DFT results

Compound  Symmetry  Method  Result
CsYO2  P6_3/mmc, hexagonal  HSE06  calculated band gap 4.2 eV
Sc2InN  P6_3/mmc, hexagonal  PBEsol  net magnetic moment 0.0 μB per atom